DFT results

| Compound | Space group | Case | Theory | Remark | Result | experimental value |
|---|---|---|---|---|---|---|
| SnZrKF$_{7}$ | Pmna, #53 | - | r2SCAN meta-GGA | without LO-TO splitting | highest phonon wavenumber at q = 0 (without LO–TO splitting) 557 1/cm | - |
| NbMnO$_{3}$ | P-1, #2 | for T = 300 K | r2SCAN+U | - | cubic force at classical thermal amplitudes (% of harmonic) 16; four-phonon percentage of the total scattering rate of heat-carrying phonons 7; Wigner coherence term as a percentage of total κ$_{L}$ 5 | - |
| In$_{5}$AgS$_{8}$ | P-42m, #111 | for T = 600 K | r2SCAN+rVV10 | - | cubic force at classical thermal amplitudes (% of harmonic) 28; four-phonon percentage of the total scattering rate of heat-carrying phonons 33; Wigner coherence term as a percentage of total κ$_{L}$ 18 | - |
| β-iron(II) molybdate | - | - | r2SCAN+U | - | cell volume per atom 13.8 Å³ per atom | - |
| Au$_{2}$NiF$_{8}$ | P2$_{1}$/c, #14 | for T = 300 K | r2SCAN+U | - | κ$_{ph}$ 1.9 W m⁻¹ K⁻¹; monoisotopic lattice thermal conductivity 1.9 W m⁻¹ K⁻¹; κ$_{L}$ at 100 nm grain size 1.5 W m⁻¹ K⁻¹; lattice thermal diffusivity α$_{L}$ 0.77 mm²/s; volumetric heat capacity at constant volume 2.50 MJ/(m³ K); specific-heat-weighted anharmonic phonon linewidth in percent of frequency 3.3 | - |
| ZnCa$_{4}$O$_{5}$ | I4, #79 | - | r2SCAN meta-GGA | - | stiffness matrix element C$_{11}$ 218 GPa; stiffness matrix element C$_{12}$ 92.1 GPa; stiffness matrix element C$_{13}$ 62.9 GPa; stiffness matrix element C$_{33}$ 188 GPa; stiffness matrix element C$_{44}$ 73.7 GPa; stiffness matrix element C$_{66}$ 69.1 GPa | - |
| MoMnF$_{6}$ | P-1, #2 | - | r2SCAN+U | - | maximum phonon wavenumber 661 1/cm; highest long-wavelength LO phonon frequency ω$_{LO}$ 661 1/cm; first moment of the normalized phonon density of states 273 1/cm; Debye temperature from the first moment of the phonon density of states 525 K; largest gap in the vibrational density of states (VDOS) 122 1/cm; zero-point vibrational energy (ZPVE) 50.9 meV/atom | - |
| YB$_{4}$ (yttrium tetraboride) | P4/mbm, #127 | - | r2SCAN meta-GGA | - | mean α$_{L}$ (100 K) 2.2 ppm/K; mean α$_{L}$ (200 K) 4.1 ppm/K; mean α$_{L}$ (300 K) 5.5 ppm/K; mean α$_{L}$ (400 K) 6.5 ppm/K; mean α$_{L}$ (500 K) 7.2 ppm/K; mean α$_{L}$ (700 K) 8.0 ppm/K | linear thermal expansion coefficient 7.68 10⁻⁶/K (293 to 1273 K) |